| compound | symmetry | theory | result |
|---|---|---|---|
| Cr2Ni | Fd-3m | DFT-PBEsol | density 7.981 g/cm^3; mean nearest-neighbour (NN) spacing 2.419 Å; length of lattice vector a 6.470 Å; ⟨d⟩ from the Ni site to its 16 NNs 2.712 Å |
| 3R-TaSe2 | - | DFT (LDA) | electronic DOS in a window of about ±0.2 eV centered on the Fermi energy 0.817 states/eV per atom; mean magnitude of the group velocity on the Fermi surface 2.643 10⁵ m/s |
| Sn3C2Si3 | P3m1, no. 156 | PET-OMat-S (machine-learned potential) | ΔEf 0.22 eV/atom |
| ScTiSnN | P-3m1, no. 164 | r²SCAN+SOC | electronic DOS in a window of about ±0.2 eV centered on the Fermi energy 0.471 states/eV per atom |